According to RPBE ΔSCF on r2SCAN+rVV10 geometries, a surface Ni atom (bonded to H and 4 Si, and to Si of the adsorbate; 0.1 Å above the adsorbate-free surface's top heavy atom) beside intact adsorbed SiH2(NHtBu)2 on bare NiSi(010), in the setting Pnma, whose b is the shortest axis (coverage 0.44 per nm²) (remark: its lab check passed, but had no case like this; the thin slab distorts; the surface is metastable, as it has a lower form; its calibration, in a metal, may not carry over) has a Ni 2p3/2 core-level binding energy relative to E_F (calibrated against one experimental peak) of 853.45 eV.